Calculated properties

With RPBE//rev-vdW-DF2, we obtain for HCO* dissociation to CH* + O* at the (211) surface of rhodium a transition-state energy relative to the adsorbed reactant of 0.70 eV.

Calculations on the reaction CH3OH* → CH3* + OH* on Ru(0001) precovered with 1.3 (EtCp) per nm² (1.59 nm² of surface per periodic cell) with RPBE//rev-vdW-DF2 (remark: only an estimate, as no saddle converged) yield a transition-state energy relative to the adsorbed reactant of 1.71 eV, a reverse barrier height, E_b,rev, from products at infinite separation on the surface of 2.13 eV and a transition-state level on the energy profile, with the gas-phase reactant as zero of 1.69 eV.

With rev-vdW-DF2, we obtain for COH(a) → OH(a) + C(a) on the molybdenum (321) surface (remark: this method missed its lab check) a transition-state energy relative to the adsorbed reactant of 0.31 eV.

With optB88-vdW//rev-vdW-DF2, we obtain for Ir(111): cyclo[CH2CH2CH2CH2CH2CH]* → cyclo[CH2CH2CH2CH2CHCH]* + H* (remark: the same calculation in rev-vdW-DF2 missed its lab check) a transition-state energy relative to the adsorbed reactant of 0.68 eV.